Simulation summary

crystal & space group & functional & result \\
\hline
Rb2Na2SeS & P4mm & r²SCAN+rVV10 & rubidium 4p occupation number per atom 6.0; band center ε_4p − E_VBM of occupied Rb states -10.73 eV; selenium 4p occupation number per atom 5.4; band center ε_4p − E_VBM of occupied Se states -0.60 eV; sulfur 3p occupation number per atom 5.4; band center ε_3p − E_VBM of occupied S states -0.68 eV \\
Y2V3Ge4 & P21/c & r²SCAN & average Bader charge of Y 1.57 e; average Bader charge of V 0.85 e; average Bader charge of Ge -1.42 e \\
C16H10FNOS & P-1, triclinic & r²SCAN + spin-orbit coupling & energy separation of the spin-split valence bands 0.00 meV; valence-band spin-splitting coefficient α 0.00 eV Å; magnitude of the conduction-band spin splitting 0.00 meV; SOC-induced spin-splitting parameter α (conduction band) 0.00 eV Å \\
Ca2NiAsO6 & P21/m & r²SCAN+U & magnetic moment 0.00 Bohr magnetons per atom \\
InAl3(BO3)4 & R32, rhombohedral & r²SCAN & r2SCAN gap without SOC 3.69 eV \\
CsAlVF6 & Imma, orthorhombic & r²SCAN+U & average Bader volume per Cs atom 36.0 Å^3; average Bader volume per Al atom 3.0 Å^3; average Bader volume per V atom 10.3 Å^3; average Bader volume per F atom 14.1 Å^3 \\
YPtSn2 & P4/nmm, tetragonal & r²SCAN & average Bader charge of Y 1.74 e; average Bader charge of Pt -1.66 e; average Bader charge of Sn -0.04 e \\
Co4GeN & C2/c, monoclinic & r²SCAN & plasma frequency 1.88 eV; rms Fermi velocity ⟨v_F²⟩^(1/2) 1.78 ×10⁵ m/s; product of electrical resistivity ρ and carrier mean free path λ 27.0 ×10⁻¹⁶ Ω m²; min. plasma freq. 1.59 eV; maximum plasma frequency 2.18 eV; ρλ product along the best axis 19.6 ×10⁻¹⁶ Ω m² \\